Computed values

When a Zn atom (bonded to 4 O; 2.77 Å from the defect) at an O vacancy holding one H (charge +1; as H on metal; the missing O was bonded to 2 In and 2 Zn; nearest metals In at 1.9 Å, Zn at 2.5 Å, In at 2.6 Å, Zn at 3.0 Å and Zn at 3.4 Å) in amorphous In-Ga-Zn oxide (In:Ga:Zn = 1:1:2) is calculated with r²SCAN (remark: such values missed their lab check; a learned potential made the glass), the C_Q (e²qQ/h) of ⁶⁷Zn is -32.2 MHz and the electric-field-gradient (EFG) asymmetry η is 0.63.
We ran r²SCAN on a Zn atom (bonded to 3 O; to 4 O without the defect; 3.58 Å from the defect) at an O vacancy holding one H (charge -1; as H on metal; the missing O was bonded to 2 In and 1 Zn; nearest metals In at 1.9 Å, In at 2.0 Å, In at 2.6 Å, Ga at 3.2 Å and Ga at 3.3 Å) in amorphous InGaZnO₄ cooled from the melt at 270 K/ps (remark: such values missed their lab check; a learned potential made the glass; metals trap two of the electrons, and in HSE06 such forms are almost never as stable as charge +1; includes a lasting rearrangement of the glass) and found that its C_Q (e²qQ/h) of ⁶⁷Zn is 49.9 MHz and its electric-field-gradient (EFG) asymmetry η is 0.63.